At the PBE0-1/3 level, CaPbTeBr2 (P2/m, No. 10) (remark: doubtful: it includes the strain energy of another functional's geometry) shows a mixing energy relative to Pb2TeBr2 and Ca2TeBr2 in the R-3m structure of -5.909 meV per atom.